PBEsol run on YZr2Zn [P4mm], (110) surface, 7.0 Å film finished: surface formation energy = 1.35 J/m2
MEAM (force field) run on cubic CrCo₃ [Pm-3m], (111)-oriented surface, 8.0 Å film finished: surface formation energy = 1.82 J/m2
r²SCAN+SOC run on La2IrPd [Fm-3m], (110) surface, 7.6 Å film (remark: doubtful: it includes the strain energy of another functional's geometry) finished: surface formation energy = 0.92 J/m2
SevenNet-l3i5 (machine-learned potential) run on monoclinic Cu₂CdIn₂Se₅ [Cm], (010)-oriented surface, 8.3 Å film finished: surface formation energy = 0.31 J/m2
MACE-MPA-0 (machine-learned potential) run on rhombohedral Hf₂ZnN [R-3m], (11-20)-oriented surface, 4.8 Å film finished: surface formation energy = 1.77 J/m2
r²SCAN run on In5As2Sb3 [C2/m], (100) surface, 11.9 Å film (remark: doubtful: it includes the strain energy of another functional's geometry) finished: surface formation energy = 0.48 J/m2
r²SCAN run on orthorhombic ordered In₀.₂Ga₀.₈Sb [Imm2], (010)-oriented surface, 10.9 Å film finished: surface formation energy = 0.56 J/m2
PBEsol run on tetragonal LiAgSO₄ [I-4], (100)-oriented surface, 7.6 Å film finished: surface formation energy = 0.30 J/m2
HISS run on tetragonal Fe₄CoPt₃ [I4/mmm], (100)-oriented surface, 9.4 Å film (remark: doubtful: it includes the strain energy of another functional's geometry) finished: surface formation energy = 1.54 J/m2
PET-OMAD-S+D3(BJ) (machine-learned potential) run on orthorhombic CsTlCu₂Cl₄ [I222], (010)-oriented surface, 4.0 Å film finished: surface formation energy = 0.27 J/m2
SCAN+rVV10 run on monoclinic In₂GaP₂Sb [Cm], (010)-oriented surface, 4.2 Å film (remark: doubtful: it includes the strain energy of another functional's geometry) finished: surface formation energy = 0.55 J/m2
r²SCAN run on tetragonal InGa₂Sn [P4/nmm], (101)-oriented surface, 4.1 Å film (remark: doubtful: it includes the strain energy of another functional's geometry) finished: surface formation energy = 0.30 J/m2
HSE06 run on orthorhombic AuAg₄Al [Cmmm], (010)-oriented surface, 12.5 Å film (remark: doubtful: it includes the strain energy of another functional's geometry) finished: surface formation energy = 0.96 J/m2
r²SCAN run on tetragonal ordered Rb₀.₈K₀.₂F [I4/m], (100)-oriented surface, 8.8 Å film finished: surface formation energy = 0.29 J/m2
r²SCAN run on GaB2P2Sb [P3m1], (11-20) surface, 7.2 Å film finished: surface formation energy = 0.83 J/m2
r²SCAN run on Ba7Sb4O [C2/m], (001) surface, 9.7 Å film finished: surface formation energy = 0.40 J/m2